Task: estimate the r²SCAN+rVV10 result for C₇H₆CdN₄S₂ [P2₁/c].
Answer: distance between the nearest carbon and hydrogen atoms 1.08 Å, distance between the nearest carbon and nitrogen atoms 1.17 Å, distance between the nearest carbon and sulfur atoms 1.63 Å and distance between the nearest cadmium and nitrogen atoms 2.26 Å